DFT results

| Crystal | System | Theory | d(Si-Ge) of the new bond, product [Å] | d(H-Ge) of the new bond, product [Å] |
|---|---|---|---|---|
| bare Ge(001)-(2×1) surface, biaxial strain −3.0% | reaction SiH3CH3(g) → SiH2CH3* + H* (dissociative adsorption) at the two atoms of one dimer (bare Ge and bare Ge), 2.41 nm² cell | r2SCAN+rVV10 | 2.37 | 1.54 |